Calculated properties

1. AlRu2Si (space group Fm-3m): r2SCAN atomic volume 13 Å^3/atom
2. As2TeO8 (space group Cc): r2SCAN+rVV10 crystal density 5.16 g/cm^3, formation energy ΔEcp relative to the most competing phases 33 meV/atom, crystal binding energy relative to isolated atoms 4.00 eV/atom
3. anti-ThCr2Si2-type BiLa2O2, wavelength: 633, thickness: 10: PBEsol, from the optical spectrum plasma frequency ωp of the free electrons 4.08 eV
4. Si2TeS3 (21-1) (space group P2_1/c): r2SCAN+rVV10 surface energy σ 0.5 J m-2
5. Mg6GeO8 (space group Fm-3m), temperature: 300: Boltzmann equation in PET-MAD, on a structure that the potential relaxed and DFT didn't mean lattice thermal conductivity κL at 300 K (BTE, machine learning potential) 15.20 W/m-K, lattice thermal conductivity along the most conductive direction at 300 K from the Boltzmann transport equation with a machine-learned potential 15.20 W/m-K, phonon thermal conductivity κph in the direction where it is lowest, from the Boltzmann equation with an ML potential at 300 K 15.20 W/m-K, MLIP-based Boltzmann-transport lattice thermal conductivity anisotropy (highest/lowest direction) at 300 K 1.00, mean lattice contribution to the thermal conductivity at 300 K with all elements monoisotopic (Boltzmann equation, machine-learnt potential) 15.68 W/m-K, avg. phonon linewidth/frequency (300 K, BTE, ML potential) 1.08 %
6. ScHfN2 (space group I41/amd): r2SCAN resistivity ρ at 300 K 11 micro-ohm cm
7. WTiC2 (space group R-3m): isotropic Eliashberg theory in PBEsol isotropic Migdal–Eliashberg critical temperature 8.2 K
8. CdZnGeSe4 (space group I-4): r2SCAN crystal density 5.25 g/cm^3, formation energy ΔEcp relative to the most competing phases 6 meV/atom, crystal binding energy relative to isolated atoms 2.95 eV/atom
9. AlBa3N3 (space group P2_1/c), temperature: 300: Boltzmann equation in r2SCAN lattice thermal conductivity (κxx + κyy + κzz)/3 at 300 K (r2SCAN, BTE) 1.73 W/m-K, lowest principal lattice thermal conductivity at 300 K from the phonon Boltzmann equation with r2SCAN force constants 1.36 W/m-K, max/min LTC anisotropy at 300 K (DFT-r2SCAN + BTE) 1.48, average phonon broadening relative to mode frequency at 300 K from the BTE with the r2SCAN functional 2.72 %, coherence fraction κC/(κP + κC) at 300 K from r2SCAN BTE calculations 19.67 %
10. SrCaLuInTe4 (space group P2/m): r2SCAN modulus of rigidity (G) 22 GPa, modulus of elasticity in tension 54 GPa
11. YB4 (space group P4/mbm), (201) surface: r2SCAN work function Φ 3.6 eV [expt.: YB4 (phase not stated): work function = 3.45 eV (1890 K, effective work function, approximate, thermionic emission)]
12. CoFe2V (space group F-43m): r2SCAN modulus of rigidity (G) 108 GPa, modulus of elasticity in tension 270 GPa